| compound | symmetry | functional | heat of formation [eV atom⁻¹] |
|---|---|---|---|
| Ag2HgSiSe2Te2 | Pm | PET-MAD-S 1.6 (machine-learned potential) | -0.2 |